With PBEsol with a finer k-mesh on r²SCAN+rVV10 geometries, we obtain for a shorted capacitor of polar (Pca21) Hf0.5Zr0.5O2 (001) on Ti-ended TiN(111) and under Nb-ended NbN(111) (8 cation planes thick, ordered alloy, rock-salt TiN and rock-salt NbN strained to fit the film, abrupt single-domain model, polarization counted from cubic fluorite) (remark: not checked against measurements; an electrode reconstructed) an energy difference between polarization states (up minus down) of -0.36 J/m^2.